Relaxed structures from a DFT study of the etch step (*Si)SiCl3 → *SiCl + SiCl2(g) (SiCl2 leaving; once the site has reacted with 2 HCl) on Si0.5Ge0.5(100)-(2×1), with one Cl on each dimer atom

They can include metastable forms, forms that only their symmetry keeps from distorting, and reference structures, such as a clean host or a free molecule. Many lattices were held, and may come from another functional. Learned potentials proposed many of the starting structures, and made any amorphous part.

A slab (10 Cl, 28 Ge, 18 H and 28 Si atoms), relaxed in r2SCAN+rVV10 with the first 32 atoms held:
84
Lattice="11.0667 0 0 0 11.0667 0 0 0 27.5" pbc="T T F"
H 3.596 0.844 6.008
H 9.13 0.837 6.005
H 4.705 1.918 6.013
H 10.255 1.961 6.027
H 0.814 3.578 6.035
H 6.37 3.603 6.013
H 1.926 4.693 6.019
H 7.489 4.716 6.039
H 9.122 6.337 6.039
H 3.593 6.367 6
H 4.722 7.495 6.027
H 10.248 7.492 6.04
H 0.82 9.111 6.042
H 6.348 9.117 6.04
H 1.931 10.231 6.012
H 7.464 10.232 6.009
Ge 2.767 0 6.954
Ge 8.3 0 6.954
Si 0 2.767 6.954
Ge 5.533 2.767 6.954
Ge 2.767 5.533 6.954
Si 8.3 5.533 6.954
Si 0 8.3 6.954
Si 5.533 8.3 6.954
Si 1.383 1.383 8.337
Ge 6.917 1.383 8.337
Si 4.15 4.15 8.337
Ge 9.683 4.15 8.337
Si 1.383 6.917 8.337
Si 6.917 6.917 8.337
Ge 4.15 9.683 8.337
Ge 9.683 9.683 8.337
Si 2.73 2.802 9.658
Ge 5.537 5.527 9.721
Si 0.029 5.558 9.707
Ge 2.735 8.284 9.745
Si 8.274 8.299 9.692
Si 5.569 11.036 9.702
Ge 11.058 0.041 9.767
Ge 8.334 2.723 9.778
Ge 4.146 1.374 10.96
Si 1.352 4.147 11.062
Si 6.946 4.144 11.051
Ge 9.671 6.955 11.077
Si 1.379 9.705 11.091
Si 9.691 1.371 11.24
Ge 4.159 6.93 11.2
Ge 6.938 9.666 11.163
Si 2.811 11.041 12.332
Ge 5.565 2.734 12.368
Si 8.268 5.515 12.371
Si 0.026 2.796 12.48
Ge 2.708 5.483 12.543
Ge 11.06 8.408 12.543
Si 5.569 8.299 12.599
Ge 8.325 11.037 12.715
Si 1.433 1.328 13.653
Ge 9.646 4.187 13.844
Si 6.895 6.762 13.819
Si 4.158 9.757 13.803
Ge 4.169 4.049 13.852
Ge 1.308 6.909 13.945
Ge 6.806 1.396 14.023
Si 9.658 9.601 14.15
H 0.512 0.306 14.207
Ge 3.181 2.184 15.054
Ge 7.734 3.354 15.147
Si 5.942 5.028 15.091
Ge 8.71 7.579 15.129
Ge 2.532 8.634 15.128
Si 4.907 0.457 15.151
Si 10.556 5.958 15.154
H 1.53 9.755 15.467
Si 10.071 10.539 16.293
Cl 11.023 1.239 16.64
Cl 8.147 10.868 16.874
Cl 5.396 5.35 17.025
Cl 3.263 7.947 17.038
Cl 2.756 2.842 17.076
Cl 11.06 5.433 17.061
Cl 5.023 11.048 17.14
Cl 7.965 7.572 17.174
Cl 8.161 3.183 17.263
Cl 10.922 9.173 17.545

A slab (10 Cl, 28 Ge, 18 H and 28 Si atoms), relaxed in r2SCAN+rVV10 with the first 32 atoms held:
84
Lattice="11.0667 0 0 0 11.0667 0 0 0 27.5" pbc="T T F"
H 3.596 0.844 6.008
H 9.13 0.837 6.005
H 4.705 1.918 6.013
H 10.255 1.961 6.027
H 0.814 3.578 6.035
H 6.37 3.603 6.013
H 1.926 4.693 6.019
H 7.489 4.716 6.039
H 9.122 6.337 6.039
H 3.593 6.367 6
H 4.722 7.495 6.027
H 10.248 7.492 6.04
H 0.82 9.111 6.042
H 6.348 9.117 6.04
H 1.931 10.231 6.012
H 7.464 10.232 6.009
Ge 2.767 0 6.954
Ge 8.3 0 6.954
Si 0 2.767 6.954
Ge 5.533 2.767 6.954
Ge 2.767 5.533 6.954
Si 8.3 5.533 6.954
Si 0 8.3 6.954
Si 5.533 8.3 6.954
Si 1.383 1.383 8.337
Ge 6.917 1.383 8.337
Si 4.15 4.15 8.337
Ge 9.683 4.15 8.337
Si 1.383 6.917 8.337
Si 6.917 6.917 8.337
Ge 4.15 9.683 8.337
Ge 9.683 9.683 8.337
Si 2.726 2.81 9.653
Si 0.039 5.55 9.725
Ge 5.536 5.531 9.726
Ge 2.747 8.275 9.749
Si 8.272 8.287 9.681
Si 5.541 11.047 9.694
Ge 0.002 0.038 9.755
Ge 8.335 2.733 9.786
Ge 4.137 1.406 10.967
Si 1.375 4.133 11.096
Si 6.953 4.166 11.066
Ge 9.681 6.967 11.082
Ge 6.869 9.617 11.107
Si 1.4 9.713 11.076
Si 9.712 1.373 11.22
Ge 4.151 6.908 11.228
Si 2.805 11.062 12.33
Ge 5.537 2.791 12.383
Si 8.287 5.531 12.395
Si 0.066 2.759 12.513
Ge 0.008 8.446 12.53
Ge 8.271 11.004 12.546
Ge 2.722 5.47 12.617
Si 5.551 8.266 12.643
Si 1.531 1.355 13.729
Ge 9.703 4.197 13.829
Si 4.14 9.794 13.79
Ge 6.829 1.366 13.889
Si 6.909 6.731 13.892
Ge 4.233 4.094 13.995
Ge 1.284 6.94 13.959
Si 9.502 9.577 14.001
H 0.772 0.407 14.566
Si 5.021 0.433 15.135
Ge 3.288 2.173 15.119
Ge 7.858 3.21 15.072
Ge 8.718 7.623 15.142
Si 6.115 4.936 15.198
Si 10.545 5.977 15.191
Ge 2.664 8.525 15.167
Cl 9.872 10.805 15.631
H 1.759 9.292 16.215
Cl 4.041 7.386 16.395
Cl 5.455 10.922 17.045
Cl 2.64 2.635 17.132
Cl 8.461 2.654 17.079
Cl 11.024 5.418 17.095
Cl 8.063 8.127 17.146
Cl 5.933 5.101 17.231
Si 0.567 8.992 18.014
Cl 0.673 10.983 18.621
Cl 1.992 8.101 19.239

A slab (8 Cl, 28 Ge, 18 H and 27 Si atoms), relaxed in r2SCAN+rVV10 with the first 32 atoms held:
81
Lattice="11.0667 0 0 0 11.0667 0 0 0 27.5" pbc="T T F"
H 3.596 0.844 6.008
H 9.13 0.837 6.005
H 4.705 1.918 6.013
H 10.255 1.961 6.027
H 0.814 3.578 6.035
H 6.37 3.603 6.013
H 1.926 4.693 6.019
H 7.489 4.716 6.039
H 9.122 6.337 6.039
H 3.593 6.367 6
H 4.722 7.495 6.027
H 10.248 7.492 6.04
H 0.82 9.111 6.042
H 6.348 9.117 6.04
H 1.931 10.231 6.012
H 7.464 10.232 6.009
Ge 2.767 0 6.954
Ge 8.3 0 6.954
Si 0 2.767 6.954
Ge 5.533 2.767 6.954
Ge 2.767 5.533 6.954
Si 8.3 5.533 6.954
Si 0 8.3 6.954
Si 5.533 8.3 6.954
Si 1.383 1.383 8.337
Ge 6.917 1.383 8.337
Si 4.15 4.15 8.337
Ge 9.683 4.15 8.337
Si 1.383 6.917 8.337
Si 6.917 6.917 8.337
Ge 4.15 9.683 8.337
Ge 9.683 9.683 8.337
Si 2.727 2.807 9.656
Ge 5.537 5.531 9.722
Si 0.037 5.553 9.721
Ge 2.745 8.275 9.748
Si 8.273 8.288 9.684
Si 5.547 11.045 9.699
Ge 0.003 0.038 9.755
Ge 8.332 2.734 9.785
Ge 4.133 1.394 10.972
Si 1.375 4.142 11.089
Si 6.946 4.164 11.064
Ge 9.68 6.964 11.082
Ge 6.883 9.625 11.122
Si 1.398 9.711 11.075
Si 9.714 1.379 11.219
Ge 4.154 6.91 11.222
Si 2.805 11.044 12.34
Ge 5.528 2.791 12.38
Si 8.282 5.527 12.392
Si 0.064 2.773 12.502
Ge 0.006 8.444 12.526
Ge 2.721 5.477 12.609
Si 5.548 8.271 12.638
Ge 8.286 11.02 12.568
Si 1.522 1.361 13.707
Ge 9.693 4.193 13.831
Si 4.126 9.76 13.813
Ge 6.82 1.375 13.89
Si 6.9 6.736 13.879
Ge 4.218 4.094 13.99
Ge 1.295 6.95 13.954
Si 9.519 9.579 14.018
H 0.725 0.448 14.546
Si 5.015 0.427 15.123
Ge 3.275 2.163 15.108
Ge 7.836 3.224 15.078
Ge 8.712 7.62 15.123
Si 6.091 4.953 15.185
Si 10.546 5.985 15.164
Ge 2.59 8.573 15.203
Cl 9.945 10.72 15.701
H 1.672 9.514 16.007
Cl 3.814 7.522 16.65
Cl 5.489 10.958 17.038
Cl 2.575 2.56 17.122
Cl 8.428 2.69 17.095
Cl 11.027 5.502 17.09
Cl 5.864 5.162 17.206
Cl 8.138 8.094 17.157

A slab (8 Cl, 28 Ge, 18 H and 27 Si atoms), relaxed in r2SCAN+rVV10 with the first 32 atoms held:
81
Lattice="11.0667 0 0 0 11.0667 0 0 0 27.5" pbc="T T F"
H 3.596 0.844 6.008
H 9.13 0.837 6.006
H 4.704 1.918 6.013
H 10.255 1.961 6.027
H 0.814 3.578 6.035
H 6.37 3.603 6.013
H 1.926 4.693 6.019
H 7.489 4.716 6.039
H 9.122 6.337 6.039
H 3.593 6.368 6
H 4.722 7.494 6.027
H 10.248 7.492 6.04
H 0.82 9.111 6.042
H 6.348 9.117 6.04
H 1.931 10.231 6.012
H 7.464 10.232 6.009
Ge 2.767 0 6.954
Ge 8.3 0 6.954
Si 0 2.767 6.954
Ge 5.533 2.767 6.954
Ge 2.767 5.533 6.954
Si 8.3 5.533 6.954
Si 0 8.3 6.954
Si 5.533 8.3 6.954
Si 1.383 1.383 8.337
Ge 6.917 1.383 8.337
Si 4.15 4.15 8.337
Ge 9.683 4.15 8.337
Si 1.383 6.917 8.337
Si 6.917 6.917 8.337
Ge 4.15 9.683 8.337
Ge 9.683 9.683 8.337
Si 2.726 2.807 9.656
Ge 5.537 5.53 9.722
Si 0.037 5.553 9.721
Ge 2.745 8.274 9.748
Si 8.273 8.288 9.683
Si 5.546 11.045 9.699
Ge 0.001 0.038 9.755
Ge 8.332 2.733 9.785
Ge 4.132 1.395 10.973
Si 1.373 4.141 11.089
Si 6.946 4.164 11.065
Ge 9.679 6.964 11.082
Ge 6.883 9.624 11.122
Si 1.398 9.711 11.074
Si 9.714 1.379 11.22
Ge 4.153 6.908 11.219
Si 2.804 11.044 12.34
Ge 5.528 2.791 12.383
Si 8.28 5.528 12.394
Si 0.062 2.773 12.505
Ge 0.005 8.444 12.524
Ge 2.72 5.475 12.61
Si 5.547 8.269 12.636
Ge 8.286 11.018 12.569
Si 1.521 1.36 13.709
Ge 9.691 4.193 13.834
Si 4.126 9.759 13.812
Ge 6.82 1.373 13.892
Si 6.897 6.737 13.881
Ge 4.217 4.093 13.995
Ge 1.294 6.949 13.951
Si 9.522 9.579 14.018
H 0.728 0.447 14.551
Si 5.016 0.422 15.125
Ge 3.275 2.158 15.109
Ge 7.834 3.224 15.082
Ge 8.711 7.62 15.123
Si 6.09 4.955 15.189
Si 10.546 5.985 15.166
Ge 2.591 8.569 15.2
Cl 9.948 10.718 15.702
H 1.677 9.509 16.01
Cl 3.813 7.507 16.64
Cl 5.486 10.946 17.039
Cl 2.571 2.544 17.125
Cl 8.423 2.692 17.1
Cl 11.03 5.507 17.092
Cl 5.866 5.167 17.209
Cl 8.134 8.098 17.155

A slab (8 Cl, 28 Ge, 18 H and 27 Si atoms), relaxed in r2SCAN+rVV10 with the first 32 atoms held:
81
Lattice="11.0667 0 0 0 11.0667 0 0 0 27.5" pbc="T T F"
H 3.596 0.844 6.008
H 9.13 0.837 6.006
H 4.704 1.918 6.013
H 10.255 1.961 6.027
H 0.814 3.578 6.035
H 6.37 3.603 6.013
H 1.926 4.693 6.019
H 7.489 4.716 6.039
H 9.122 6.337 6.039
H 3.593 6.368 6
H 4.722 7.494 6.027
H 10.248 7.492 6.04
H 0.82 9.111 6.042
H 6.348 9.117 6.04
H 1.931 10.231 6.012
H 7.464 10.232 6.009
Ge 2.767 0 6.954
Ge 8.3 0 6.954
Si 0 2.767 6.954
Ge 5.533 2.767 6.954
Ge 2.767 5.533 6.954
Si 8.3 5.533 6.954
Si 0 8.3 6.954
Si 5.533 8.3 6.954
Si 1.383 1.383 8.337
Ge 6.917 1.383 8.337
Si 4.15 4.15 8.337
Ge 9.683 4.15 8.337
Si 1.383 6.917 8.337
Si 6.917 6.917 8.337
Ge 4.15 9.683 8.337
Ge 9.683 9.683 8.337
Si 2.726 2.807 9.656
Ge 5.537 5.53 9.721
Si 0.037 5.553 9.72
Ge 2.745 8.275 9.748
Si 8.273 8.288 9.684
Si 5.546 11.045 9.699
Ge 0.002 0.037 9.755
Ge 8.332 2.732 9.784
Ge 4.129 1.391 10.973
Si 1.374 4.143 11.087
Si 6.946 4.163 11.063
Ge 9.68 6.963 11.082
Ge 6.883 9.625 11.122
Si 1.397 9.709 11.076
Si 9.715 1.378 11.218
Ge 4.154 6.908 11.22
Si 2.802 11.043 12.343
Ge 5.528 2.788 12.377
Si 8.281 5.527 12.391
Si 0.064 2.775 12.5
Ge 0.006 8.441 12.529
Ge 2.721 5.475 12.608
Si 5.549 8.269 12.636
Ge 8.288 11.018 12.569
Si 1.515 1.359 13.708
Ge 9.69 4.192 13.83
Si 4.128 9.756 13.814
Ge 6.82 1.374 13.888
Si 6.897 6.734 13.877
Ge 4.213 4.084 13.988
Ge 1.296 6.946 13.955
Si 9.517 9.575 14.021
H 0.704 0.452 14.539
Si 5.018 0.422 15.122
Ge 3.271 2.153 15.112
Ge 7.829 3.228 15.078
Ge 8.71 7.613 15.125
Si 6.081 4.953 15.182
Si 10.547 5.98 15.164
Ge 2.581 8.579 15.203
Cl 9.934 10.713 15.707
H 1.645 9.538 15.965
Cl 3.766 7.556 16.701
Cl 5.501 10.95 17.033
Cl 2.577 2.552 17.127
Cl 8.415 2.7 17.097
Cl 11.031 5.491 17.087
Cl 5.838 5.178 17.199
Cl 8.139 8.078 17.161

A slab (8 Cl, 28 Ge, 18 H and 27 Si atoms), relaxed in r2SCAN+rVV10 with the first 32 atoms held:
81
Lattice="11.0667 0 0 0 11.0667 0 0 0 27.5" pbc="T T F"
H 3.596 0.844 6.008
H 9.13 0.837 6.005
H 4.705 1.918 6.013
H 10.255 1.961 6.027
H 0.814 3.578 6.035
H 6.37 3.603 6.013
H 1.926 4.693 6.019
H 7.489 4.716 6.039
H 9.122 6.337 6.039
H 3.593 6.367 6
H 4.722 7.495 6.027
H 10.248 7.492 6.04
H 0.82 9.111 6.042
H 6.348 9.117 6.04
H 1.931 10.231 6.012
H 7.464 10.232 6.009
Ge 2.767 0 6.954
Ge 8.3 0 6.954
Si 0 2.767 6.954
Ge 5.533 2.767 6.954
Ge 2.767 5.533 6.954
Si 8.3 5.533 6.954
Si 0 8.3 6.954
Si 5.533 8.3 6.954
Si 1.383 1.383 8.337
Ge 6.917 1.383 8.337
Si 4.15 4.15 8.337
Ge 9.683 4.15 8.337
Si 1.383 6.917 8.337
Si 6.917 6.917 8.337
Ge 4.15 9.683 8.337
Ge 9.683 9.683 8.337
Si 2.726 2.808 9.655
Ge 5.537 5.53 9.722
Si 0.037 5.552 9.722
Ge 2.745 8.275 9.748
Si 8.272 8.288 9.683
Si 5.547 11.046 9.698
Ge 0.003 0.038 9.755
Ge 8.333 2.732 9.785
Ge 4.135 1.398 10.969
Si 1.375 4.141 11.091
Si 6.948 4.165 11.063
Ge 9.68 6.965 11.082
Ge 6.88 9.622 11.121
Si 1.399 9.711 11.074
Si 9.714 1.376 11.219
Ge 4.153 6.907 11.221
Si 2.808 11.047 12.335
Ge 5.53 2.793 12.38
Si 8.283 5.528 12.392
Si 0.066 2.769 12.504
Ge 0.005 8.445 12.524
Ge 2.721 5.477 12.612
Si 5.547 8.267 12.638
Ge 8.286 11.014 12.567
Si 1.526 1.357 13.708
Ge 9.697 4.192 13.83
Si 4.127 9.762 13.807
Ge 6.824 1.374 13.887
Si 6.901 6.734 13.881
Ge 4.22 4.093 13.994
Ge 1.295 6.953 13.953
Si 9.52 9.576 14.018
H 0.737 0.436 14.544
Si 5.021 0.421 15.12
Ge 3.279 2.158 15.109
Ge 7.841 3.221 15.078
Ge 8.713 7.616 15.126
Si 6.096 4.949 15.187
Si 10.548 5.983 15.166
Ge 2.596 8.572 15.199
Cl 9.949 10.716 15.699
H 1.692 9.505 16.027
Cl 3.837 7.5 16.617
Cl 5.501 10.933 17.027
Cl 2.578 2.559 17.122
Cl 8.438 2.678 17.091
Cl 11.031 5.492 17.089
Cl 5.877 5.152 17.21
Cl 8.141 8.097 17.159
